Computed values

Compound; Symmetry; Case; Functional; Remark; Result
OPb; Fm-3m, #225; -; PET-OMat-S (machine-learned potential); -; "G_Hill 35.63 GPa; Young's modulus (Voigt–Reuss–Hill average) 94.35 GPa; elastic stiffness constant C11 155.7 GPa; elastic stiffness constant C12 56.07 GPa; elastic stiffness constant C44 28.39 GPa; isotropic Poisson ratio (VRH) 0.324"
Ge4HfNi6; P-6m2, #187; -; vdW-DF-cx; -; volume per atom 12.9 A^3/atom
IrO6RbSb; P312, #149; -; N12; -; "density of states within about 0.2 eV of the Fermi energy 0.434 states/eV per atom; spin polarisation in the vicinity of the Fermi level 48.90 %; largest atomic spin magnetic moment 1.254 μ_B"
BiPd2Te3; P-3m1, #164; -; HISS; -; volume per atom 25.2 A^3/atom
Cr2B; Fddd; +3.6% biaxial strain in the (001) plane; r²SCAN; -; "longest B bond length in the first coordination shell 2.254 Å; ε⊥ (normal to the (001) plane) -1.873 %"
In2Mg2Se3Te2; P-3m1, #164; -; r²SCAN+D3(BJ); -; "mass density 5.049 g/cm³; average nearest-neighbor distance 2.652 Å; length of lattice vector a 4.152 Å; c 16.97 Å; mean first-shell distance at the Se site 2.741 Å"
Co2Mn4SiSn; P-4m2, #115; using the Mn4Co2SiGe cell parameters; GGA-PBEsol; -; "density of states within about 0.2 eV of the Fermi energy 0.724 states/eV per atom; spin polarisation in the vicinity of the Fermi level 92.08 %; largest atomic spin magnetic moment 2.791 μ_B"
Al5Pd3Ru3Sn; Cmm2, #35; -; GGA-PBEsol; -; density of states within about 0.4 eV of the Fermi energy 0.260 states/eV per atom
CoCu4PdZn6; I4/mmm, #139; -; PBEsol+DMFT; -; "max. long-lived d moment (PM state) 0.313 μ_B; instantaneous d-shell moment (maximum over sites) 1.352 μ_B; m*/m_band 1.250"
Cu2HgSiSeTe3; Cm; +3% biaxial strain in the (100) plane; r²SCAN; -; "length of lattice vector a 8.544 Å; cell length b 8.844 Å; c 7.377 Å; mass density 6.123 g/cm³; average nearest-neighbor distance 2.527 Å; smallest first-neighbour distance of mercury 2.837 Å"
CClN; I4mm, #107; -; HSE06+D3; -; lowest zone-center optical phonon frequency (negative if imaginary) 116.9 cm⁻¹
Sc2Cd; I4/mmm; -; vdW-DF3-opt2; doubtful: it includes the strain energy of another functional's geometry; formation energy -0.19 eV atom⁻¹